Simulation summary

| formula | symmetry | theory | remark | bulk-to-shear modulus ratio | longitudinal speed of sound [km s⁻¹] | S-wave velocity V_S [km s⁻¹] | average sound velocity [km s⁻¹] | θ_D [K] | minimal lattice thermal conductivity (k_min) [W m⁻¹ K⁻¹] |
|---|---|---|---|---|---|---|---|---|---|
| MnPd2O6 | P-31m, #162 | r2SCAN+rVV10 | - | 1.58 | 4.93 | 2.89 | 3.21 | 430 | 1.2 |
| Y6AuZn5 | Cmmm, #65 | r2SCAN | metallic, and in good metals electrons carry most of the heat | 1.91 | 4.28 | 2.38 | 2.65 | 278 | 0.63 |
| BaCu2Ge2 | I4/mmm | r2SCAN | metallic, and in good metals electrons carry most of the heat | 1.85 | 4.14 | 2.32 | 2.58 | 283 | 0.66 |
| NaYP2O7 | P21, #4 | r2SCAN | - | 1.42 | 4.76 | 2.87 | 3.17 | 393 | 1.0 |
| GeP2Se6 | R3 | r2SCAN+rVV10 | - | 1.50 | 3.14 | 1.87 | 2.07 | 211 | 0.45 |
| NbNi3Al2 | P4/mmm, #123 | r2SCAN | metallic, and in good metals electrons carry most of the heat | 2.31 | 6.44 | 3.38 | 3.78 | 485 | 1.4 |
| BeS | P42/mnm, #136 | r2SCAN | - | 1.81 | 8.31 | 4.68 | 5.21 | 628 | 1.6 |
| Ca4Ag3Si | R-3m, #166 | r2SCAN | metallic, and in good metals electrons carry most of the heat | 1.76 | 4.18 | 2.38 | 2.64 | 271 | 0.59 |
| SrSn2Cl6·5H2O | C2/c, #15 | r2SCAN+rVV10 | - | 1.92 | 3.47 | 1.92 | 2.14 | 260 | 0.68 |
| CdZnSe2 | P3m1, #156 | r2SCAN+rVV10 | - | 3.02 | 3.92 | 1.88 | 2.11 | 214 | 0.50 |
| CaHfAu2 | P4/mmm, #123 | r2SCAN | metallic, and in good metals electrons carry most of the heat | 2.71 | 3.42 | 1.70 | 1.91 | 204 | 0.49 |
| Sn2(SO4)F2·H2O | P21/c, #14 | r2SCAN+rVV10 | - | 1.65 | 3.36 | 1.95 | 2.16 | 274 | 0.73 |
| Sr6Mg7 | R-3m, #166 | r2SCAN | metallic, and in good metals electrons carry most of the heat | 1.91 | 3.85 | 2.14 | 2.38 | 215 | 0.42 |
| Ti3Co2Si3 | Cmcm | r2SCAN | metallic, and in good metals electrons carry most of the heat | 1.70 | 7.58 | 4.35 | 4.83 | 605 | 1.6 |
| Sm3InS6 | Pnnm, #58 | r2SCAN | - | 2.06 | 4.94 | 2.68 | 2.99 | 316 | 0.72 |
| SrCu2Zn3 | P6/mmm | r2SCAN | metallic, and in good metals electrons carry most of the heat | 2.49 | 4.18 | 2.14 | 2.39 | 276 | 0.71 |
| MgMnZn4 | F-43m, #216 | r2SCAN | metallic, and in good metals electrons carry most of the heat | 1.31 | 5.23 | 3.21 | 3.55 | 427 | 1.1 |
| Mg6NiAg2 | P-62m, #189 | r2SCAN | metallic, and in good metals electrons carry most of the heat | 2.36 | 4.69 | 2.44 | 2.73 | 307 | 0.76 |
| RbBaUS4 | I4mm, #107 | r2SCAN+rVV10 | - | 2.44 | 3.98 | 2.05 | 2.30 | 219 | 0.46 |
| Nb5MoRu2 | I4/mmm | r2SCAN | metallic, and in good metals electrons carry most of the heat | 2.45 | 6.05 | 3.11 | 3.48 | 407 | 1.1 |
| CaRhB4 | Cmmm, #65 | r2SCAN | metallic, and in good metals electrons carry most of the heat | 1.18 | 9.04 | 5.70 | 6.27 | 864 | 2.4 |
| K2S2O6 | P321, #150 | r2SCAN | - | 1.50 | 3.53 | 2.10 | 2.32 | 267 | 0.64 |
| Ti(SeO3)2 | R3, #146 | r2SCAN+rVV10 | - | 1.52 | 4.03 | 2.39 | 2.64 | 326 | 0.84 |
| HfTiMnCo | F-43m, #216 | r2SCAN | metallic, and in good metals electrons carry most of the heat | 1.98 | 5.37 | 2.95 | 3.28 | 403 | 1.1 |